Q: What does DFT-r2SCAN give for the O_C defect near the polar-face SiO2/4H-SiC interface (0.1 Å inside the a-SiO2 layer, measured from interface 2 with the C-face (000-1) of 4H-SiC, site bonded to 4 Si atoms) (remark: one site in one model; the same calculation in HSE06 missed its lab check)?
A: The effective correlation energy U_eff at charge state +1 is 0.20 eV.

Q: What does TASK give for a Ga vacancy near the interface of Al2O3 on As-terminated In0.5Ga0.5As(001) (8.4 Å into the In0.5Ga0.5As from interface 2, the lower As-terminated (001) face of In0.5Ga0.5As against Al2O3, at a site bonded to 4 As) (remark: one site in one model; the same calculation in HSE06 missed its lab check)?
A: The effective correlation energy U_eff at charge state -2 is 0.42 eV.